Simulation summary

Crystal	Space group	System	Functional	Remark	WF [eV]
(0 1 0) Mo$_{3}$Ti surface	P2$_{1}$/m	4.4 Å film	PBEsol	-	4.6
(1 1 0) MgSnSr$_{2}$ surface	Fm$\bar{3}$m	11.3 Å film	TM	-	2.9
(0 0 1) AsPd$_{3}$Se surface	C2/m	12.8 Å film	HSE06	-	5.0
(11$\bar{2}$0) CoIr$_{3}$ surface	R$\bar{3}$m	6.7 Å film	PBEsol+SOC	-	4.8
(1 1 0) Al$_{5}$Ni$_{3}$Pt$_{2}$ surface	P2/m	8.2 Å film	r2SCAN	-	4.6
(1 0 0) BaFeLaO$_{4}$ surface	I4mm	5.6 Å film	PBEsol	doubtful	2.7
BrCoFeP	Pmm2	two-dimensional structure, 4 layers	LDA	doubtful	3.6
Ti4CuSi4	C2/m	(010) surface, 7.2 Å film	LDA	-	4.1
(0 1 0) Al$_{3}$PtTi$_{2}$ surface	Cmmm	12.0 Å film	HSE06	-	4.1
(10$\bar{1}$0) Co$_{2}$RuSc$_{3}$Sn$_{3}$ surface	P$\bar{6}$2m	19.2 Å film	r2SCAN	doubtful	4.1
(1 0 0) C$_{4}$MoNb$_{2}$Ti surface	I$\bar{4}$m2	8.8 Å film	HISS	-	3.8
(0 1 0) As$_{3}$BiPd$_{4}$ surface	Imm2	12.0 Å film	r²SCAN+SOC	-	5.1
(0 0 1) AlAuCaMg surface	C2/m	22.7 Å film	PBEsol	-	3.4
Ti3Au4Al	I4/mmm	(100) surface, 8.8 Å film	HISS	doubtful	4.1
(1 0 0) IrPt surface	P4/nmm	6.8 Å film	HSE06	-	4.9
(1 0 0) CaSbSc surface	I4/mmm	4.5 Å film	vdW-DF-cx	-	2.1